DFT results

PBE0-D3(BJ)//ωB97X-D3(BJ) predicts that SnS⁻ formation by electron attachment to gas-phase SnS2 with loss of a neutral sulfur atom (remark: not checked against measurements) has a thermochemical threshold energy at 0 K of 1.44 eV.
B2GP-PLYP-D3(BJ)//ωB97X-D3(BJ) predicts that the gas-phase reaction e + SiCl2(C2H4) → C2H4⁺ + SiCl2 + 2e (remark: not checked against measurements) has a thermochemical threshold energy at 0 K of 11.22 eV.
CCSD(T)//ωB97X-D3(BJ) gives the electron-induced dipolar dissociation of gaseous BF2Cl into F⁻ and BFCl⁺ (remark: not checked against measurements) a thermochemical threshold energy at 0 K of 11.74 eV.
ωB97M-V//ωB97X-D3(BJ) predicts that the gas-phase dissociative electron attachment e⁻ + InMe3(NCMe) → InMe3⁻ + MeCN (NCMe: acetonitrile) (remark: not checked against measurements) has a thermochemical threshold energy at 0 K of 0.25 eV.
B2GP-PLYP-D3(BJ)//ωB97X-D3(BJ) gives the gas-phase dissociative ionization e⁻ + Si(NH2)(NMe2)3 → Si(NMe2)3⁺ + NH2 + 2 e⁻ (remark: not checked against measurements) a thermochemical threshold energy at 0 K of 9.48 eV.
r²SCAN-D4//ωB97X-D3(BJ) gives the gas-phase electron-impact dissociative ionization e + GeH(GeH3) → GeH⁺ + GeH3 + 2e (remark: not checked against measurements) a thermochemical threshold energy at 0 K of 10.26 eV.
CCSD(T)//ωB97X-D3(BJ) predicts that the gas-phase dissociative electron attachment e⁻ + Rh(OMe) → Rh⁻ + OCH3 (remark: not checked against measurements; an atom's spin-orbit lowering may be too small) has a thermochemical threshold energy at 0 K of 1.42 eV.
ωB97M-V//ωB97X-D3(BJ) predicts that the gas-phase dissociative ionization e⁻ + SnMe2(OMe)2 → SnMe(OMe)2⁺ + CH3 + 2 e⁻ (remark: not checked against measurements) has a thermochemical threshold energy at 0 K of 9.92 eV.
ωB97M-V//ωB97X-D3(BJ) predicts that the gas-phase reaction e + W(CO)2(NO) → NO⁺ + W(CO)2 + 2e (remark: not checked against measurements) has a thermochemical threshold energy at 0 K of 12.30 eV.
r²SCAN-D4//ωB97X-D3(BJ) predicts that the gas-phase dissociative electron attachment e⁻ + TeHPh → TeH + Ph⁻ (remark: not checked against measurements) has a thermochemical threshold energy at 0 K of 1.60 eV.
PBE0-D3(BJ)//ωB97X-D3(BJ) gives the gas-phase dissociative ionization e⁻ + Mo(PhEt)(CO)3 → Mo(CO)3⁺ + PhEt + 2 e⁻ (PhEt: ethylbenzene) (remark: not checked against measurements) a thermochemical threshold energy at 0 K of 10.77 eV.
ωB97M-V//ωB97X-D3(BJ) predicts that the H⁻ + CHFC⁺ ion-pair channel of gas-phase CHF=CH under electron impact (parent molecule: 2-fluorovinyl radical) (remark: not checked against measurements) has a thermochemical threshold energy at 0 K of 14.13 eV.
CCSD(T)//ωB97X-D3(BJ) predicts that the gas-phase dissociative ionization e⁻ + AlMe(O2CH) → AlMe + O2CH⁺ (rearranged) + 2 e⁻ (remark: not checked against measurements) has a thermochemical threshold energy at 0 K of 11.72 eV.
B2GP-PLYP-D3(BJ)//ωB97X-D3(BJ) predicts that the gas-phase dissociative ionization e⁻ + Ni(EtCp)H → Ni(EtCp) + H⁺ + 2 e⁻ (remark: not checked against measurements) has a thermochemical threshold energy at 0 K of 15.83 eV.
B2GP-PLYP-D3(BJ)//ωB97X-D3(BJ) predicts that the O⁻ + Mo channel in DEA to gaseous MoO (remark: not checked against measurements) has a thermochemical threshold energy at 0 K of 4.08 eV.
PBE0-D3(BJ)//ωB97X-D3(BJ) predicts that dissociative electron ionisation of isolated CoOI2 to CoOI⁺ + I + 2e⁻ (cation rearranged) (remark: not checked against measurements; includes a large, rough spin-orbit shift; a ground state's spin is unsure; an electronic state is unsure) has a thermochemical threshold energy at 0 K of 10.22 eV.